r2SCAN+rVV10 gives the reaction Ti-O + HF → Ti-F + H-O of one molecule with one Ti-O bond in non-crystalline TiO2 (at one 1.78 Å bond picked for a low transition state, with the attacked Ti bonded to 5 O, and the leaving O to 2 Ti at an angle of 131° to the bond, before the molecule comes) (remark: a learned potential made the glass) an atoms-in-molecules (AIM) charge on the Ti undergoing attack of 2.29 e and a Bader charge of the leaving oxygen of -1.05 e.